DFT results

freestanding rutile-type TiO2 (P42/mnm) nanosheet with (110) faces and a thickness of 6 cation layers, 1 Al_Ti and 1 H_i in a bare 2×1 cell of 38 Å², dopants in the first cation layer | one-shot HSE06 on r2SCAN+rVV10 orbitals and geometries (remark: not checked against measurements) | solution energy (taking up corundum and H2O and giving off rutile TiO2): -0.012 eV per Al